Computed values

formula	space group	system	functional	remark	result	experimental value
NaLiLaYTe4	P2/m, monoclinic	-	r2SCAN meta-GGA	-	enthalpy of formation -1.6 eV atom⁻¹	-
FrBiCl6 (francium bismuth chloride)	R-3, rhombohedral	-	DFT (PBEsol)	without LO-TO splitting	top zone-centre optical mode 272 cm^-1	-
BaNbP2O8	C2/m, monoclinic	uniaxial strain ε = +2.25% along [100]	r2SCAN meta-GGA	-	longest center-to-vertex distance in the P coordination polyhedron 1.551 Å; mean transverse strain ε_trans -0.373 %	-
Cu4Zn2Sn2Se7S	P1, triclinic	at 4.5 GPa	r2SCAN meta-GGA	-	lowest q = 0 optical phonon frequency ν_opt (minus sign if imaginary) 35.27 cm^-1	-
SrS3	Aea2	-	PBEsol+D3(BJ)	-	theoretical energy band gap 0.7 eV	-
ScTaO4 (scandium tantalate)	I4_1md, tetragonal	-	r2SCAN meta-GGA	-	electron band mass 0.95 m_0	-
GaAl3As3Sb	Cm, monoclinic	(100) biaxial strain, ε_∥ = -1.5%, ε_⊥ = 0	DFT (PBEsol)	-	total energy per atom referenced to zero strain 5.812 meV atom⁻¹; mean in-plane normal stress in the tension-positive convention -2.646 GPa	-
Cd2Zn4S3Se3	P3m1	-	HSE06 hybrid DFT	-	lowest q = 0 optical phonon frequency ν_opt (minus sign if imaginary) 29.02 cm^-1	-
NbW2RuN4 (niobium tungsten ruthenium nitride)	P3m1, trigonal	-	r2SCAN meta-GGA	-	density of electronic states g(E) within roughly 0.2 eV on either side of the Fermi level 0.460 states/eV per atom	-
SC16 gallium arsenide	Pa-3, cubic	-	r2SCAN meta-GGA	-	enthalpy of formation -0.3 eV atom⁻¹	GaAs (F-43m): formation enthalpy -17 kcal/mol (298 K)
CuSO4 (copper sulfate)	I-4, tetragonal	with the lattice vectors of AgSO4	r²SCAN+D4	-	maximum local spin moment 0.720 μB	unstrained CuSO4 (Pnma): ordered moment 0.83 μB (for Cu, 4.2 K)
Sc2ZnAl	P4/mmm	+3% biaxial strain in the (110) plane	DFT (PBEsol)	-	density of electronic states g(E) within roughly 0.2 eV on either side of the Fermi level 0.674 states/eV per atom; average Fermi velocity 3.381 10⁵ m/s; total energy per atom referenced to zero strain 18.44 meV atom⁻¹; mean in-plane normal stress in the tension-positive convention 5.010 GPa	-
Ge3Si2C	P3m1, trigonal	-	DFT-LDA	-	C33 238.8 GPa; C44 62.26 GPa; Poisson's ratio ν_H in the Hill approximation 0.229; empirical Vickers hardness estimate 9.934 GPa; longitudinal acoustic velocity (polycrystalline average) 6.424 km s⁻¹; isotropic aggregate V_S 3.808 km s⁻¹	-
Ga5C3N	P6_3mc, hexagonal	with the lattice vectors of Al5C3N	DFT (PBEsol)	doubtful	mean electronic dielectric constant ε_∞ 9.110; directionally averaged long-wavelength refractive index 3.018	-
CdSnZn2Te4 (cadmium tin zinc telluride)	C2/m, monoclinic	-	PET-OMat-S (machine-learned potential)	without LO-TO splitting	top zone-centre optical mode 139 cm^-1	-
Mg5CdZn4Sn2	I4/mmm	-	DFT (PBEsol)	without LO-TO splitting	top zone-centre optical mode 243 cm^-1	-
Ba-Cd-Au-Zn compound BaCdAu2Zn	F222, orthorhombic	-	DFT (PBEsol)	doubtful: it relaxed to a cell whose proportions differ from the given one's by over 8%	enthalpy of formation -0.5 eV atom⁻¹	-
SrCaO2	Pnma	-	DFT (PBEsol)	-	theoretical E_g^dir 3.131 eV	-
L12 Ni3In	-	under uniaxial strain of +2.4% in the [001] direction, other dimensions fixed	r2SCAN meta-GGA	-	nearest-neighbor distance averaged over all atoms 2.615 Å; shortest In–X distance (X in the first shell) 2.615 Å; longest center-to-vertex distance in the In coordination polyhedron 2.647 Å	-
Ca4BiTe2Br	I4/mmm, tetragonal	-	revM06	-	theoretical energy band gap 3.2 eV	-
BaAgC2 (barium silver carbide)	P4/mmm, tetragonal	-	WC	-	V/N 19 Å³/atom	-
BiSb3P4Te4	P1, triclinic	-	MACE-MPA-0+D3(BJ) (machine-learned potential)	-	V/N 28 Å³/atom	-
Sc2P (scandium phosphide)	P4/nmm, tetragonal	-	DFT (PBEsol)	-	incompressibility 101 GPa	-
K2BaSnI6 (potassium barium tin iodide)	R3, rhombohedral	uniaxial strain ε = +0.8% along [11-20]	MACE-MPA-0 (machine-learned potential)	-	lowest q = 0 optical phonon frequency ν_opt (minus sign if imaginary) 28.61 cm^-1	-
ZrNbGe2Sb2	P4mm, tetragonal	-	HSE06 hybrid DFT	-	lowest q = 0 optical phonon frequency ν_opt (minus sign if imaginary) 102.9 cm^-1	-
Co-Cu-Al compound Co3CuAl2	P4mm, tetragonal	-	DFT-LDA	-	net spin moment 0.4 μB/atom	-
Mo4GaGe	P4/mmm	-	MACE-MPA-0 (machine-learned potential)	-	enthalpy of formation -0.1 eV atom⁻¹	-
CuZn2AlSe4	I-42m	-	DFT (PBEsol)	-	enthalpy of formation -0.6 eV atom⁻¹	-
ZrNiAs (zirconium nickel arsenide)	P6_3/mmc, hexagonal	-	r2SCAN meta-GGA	-	V/N 16 Å³/atom	-
La3NOSe2	C2/m, monoclinic	-	r2SCAN meta-GGA	-	V/N 24 Å³/atom	-
ordered CdSe0.25Te0.75	Pm, monoclinic	(001) biaxial strain, ε = -1.5%	PET-OMAD-S (machine-learned potential)	without LO-TO splitting	top zone-centre optical mode 180 cm^-1	-
SrSnS3 (strontium tin sulfide)	C2/m, monoclinic	-	AM05	-	enthalpy of formation -1.0 eV atom⁻¹	-